We ran r2SCAN on TaNbP2 (Pmm2) (-0.5% uniaxial strain along [100]) and found that its density of states within about 0.2 eV of the Fermi level is 0.155 states/eV per atom.

We ran revTPSS on Ge2InSbTe5 (R3m) (remark: doubtful) and found that its density of states within about 0.2 eV of the Fermi level is 0.238 states/eV per atom.

We ran PBE on MnZnO2 (P3m1) (-3% equibiaxial strain in (0001)) and found that its density of states within about 0.2 eV of the Fermi level is 0.073 states/eV per atom, its spin polarisation near the Fermi level is 75.31 % and its largest spin moment on one atom is 4.494 μB.

We ran PBE on PbGe (R-3m) and found that its density of states within about 0.2 eV of the Fermi level is 0.491 states/eV per atom.

We ran PBEsol on NbRuO4 (Cmmm) and found that its density of states within about 0.2 eV of the Fermi level is 0.655 states/eV per atom.

We ran rev-vdW-DF2 on K2AuPCl6 (Fm-3m) and found that its density of states within about 0.2 eV of the Fermi level is 0.097 states/eV per atom.

When MoNiSi2 (P21) is calculated with PBEsol, the density of states within about 0.2 eV of the Fermi level is 0.397 states/eV per atom.

When Ti4ZnSiC2 (P-6m2) is calculated with PBEsol, the density of states within about 0.2 eV of the Fermi level is 0.486 states/eV per atom.

We ran LDA on InB3N3As (Pmm2) and found that its density of states within about 0.2 eV of the Fermi level is 0.198 states/eV per atom.

We ran r²SCAN+D3(BJ) on HfZrSe2Te2 (P2/m) (-1.2% uniaxial strain along [001]) and found that its density of states within about 0.2 eV of the Fermi level is 0.084 states/eV per atom, its energy relative to the unstrained cell is 1.224 meV/atom and its uniaxial stress, positive in tension is -1.134 GPa.

We ran r2SCAN on Ti (Im-3m) and found that its density of states within about 0.2 eV of the Fermi level is 2.224 states/eV per atom and its mean Fermi velocity is 3.026 10⁵ m/s.

When WMo (Cmmm) is calculated with MS2, the density of states within about 0.2 eV of the Fermi level is 0.513 states/eV per atom and the mean Fermi velocity is 7.790 10⁵ m/s.

We ran LDA on CoN (F-43m) and found that its density of states within about 0.2 eV of the Fermi level is 0.692 states/eV per atom and its mean Fermi velocity is 5.127 10⁵ m/s.

We ran PBE on Al2Ag3In3 (P-6m2) and found that its density of states within about 0.2 eV of the Fermi level is 0.345 states/eV per atom.

When Ni3Al4 (C2/m) (+1% axial strain along [010] at fixed cross-section) is calculated with PBEsol, the density of states within about 0.2 eV of the Fermi level is 0.499 states/eV per atom.

We ran SCAN on rock-salt HfN (Fm-3m) (at 1.5 GPa) and found that its density of states within about 0.2 eV of the Fermi level is 0.290 states/eV per atom and its mean Fermi velocity is 11.38 10⁵ m/s.

When SrHfRu4Si4 (C2/m) is calculated with RPBE, the density of states within about 0.2 eV of the Fermi level is 0.487 states/eV per atom.

We ran MS2 on PtAu (P-6m2) (-1% uniaxial strain along [0001]) and found that its density of states within about 0.2 eV of the Fermi level is 0.529 states/eV per atom, its mean Fermi velocity is 6.990 10⁵ m/s, its energy relative to the unstrained cell is 0.985 meV/atom and its uniaxial stress, positive in tension is -2.271 GPa.

We ran PBE on hexagonal close-packed Tc (+2.4% axial strain along [1-100] at fixed cross-section) and found that its density of states within about 0.2 eV of the Fermi level is 1.095 states/eV per atom, its mean Fermi velocity is 4.606 10⁵ m/s and its uniaxial stress, positive in tension is 10.28 GPa.

We ran LDA on an isolated sheet of TiVS4 and found that its density of states within about 0.2 eV of the Fermi level is 0.537 states/eV per atom.

We ran TPSS on NbCrGe (P-62m) (+4.5% uniaxial strain along [0001], other dimensions held) and found that its density of states within about 0.2 eV of the Fermi level is 0.640 states/eV per atom.

When TaNb2C3 (P-3m1) (with the lattice vectors of TaNb2N3) is calculated with r2SCAN, the density of states within about 0.2 eV of the Fermi level is 0.310 states/eV per atom.

We ran PBEsol+U on MgLaGa (P-62m) (remark: doubtful) and found that its density of states within about 0.2 eV of the Fermi level is 0.354 states/eV per atom.

We ran PBE on Ti2TaAl3 (Pmmm) ((100) in-plane biaxial strain of +3%, no out-of-plane cell relaxation) and found that its density of states within about 0.2 eV of the Fermi level is 0.685 states/eV per atom, its energy relative to the unstrained cell is 27.56 meV/atom and its mean in-plane stress, positive in tension is 7.996 GPa.

When L12 MnPt3 is calculated with MS2, the density of states within about 0.2 eV of the Fermi level is 0.720 states/eV per atom, the spin polarisation near the Fermi level is 23.18 % and the largest spin moment on one atom is 3.876 μB. When it is measured, the ordered moment is 3.72 μB (for Mn, Mn site, incompletely ordered alloy, polarized neutron diffraction).

When Sr2HfRuO6 (I4/m) is calculated with r2SCAN, the density of states within about 0.2 eV of the Fermi level is 0.266 states/eV per atom, the spin polarisation near the Fermi level is -100 % and the largest spin moment on one atom is 1.477 μB.

When InGaAsSb (P3m1) (+1% equibiaxial strain in (0001)) is calculated with LDA+SOC, the density of states within about 0.2 eV of the Fermi level is 0.110 states/eV per atom.

When SbGaNP (Pm) (+0.75% uniaxial strain parallel to [001]) is calculated with r²SCAN+D4, the density of states within about 0.2 eV of the Fermi level is 0.094 states/eV per atom.

We ran LDA on Sr2FeCuO6 (Fm-3m) and found that its density of states within about 0.2 eV of the Fermi level is 0.478 states/eV per atom, its spin polarisation near the Fermi level is -34.83 % and its largest spin moment on one atom is 2.331 μB.

We ran r²SCAN+rVV10 on BaLaPd4As4 (C2/m) and found that its density of states within about 0.2 eV of the Fermi level is 0.369 states/eV per atom.

We ran LDA on romarchite (SnO) and found that its density of states within about 0.2 eV of the Fermi level is 0.063 states/eV per atom.

When Sr2MnCoO6 (P4/mmm) (-2% uniaxial strain parallel to [110]) is calculated with PBEsol, the density of states within about 0.2 eV of the Fermi level is 0.623 states/eV per atom, the spin polarisation near the Fermi level is 2.60 %, the largest spin moment on one atom is 2.179 μB, the energy relative to the unstrained cell is 2.863 meV/atom and the uniaxial stress, positive in tension is -4.142 GPa.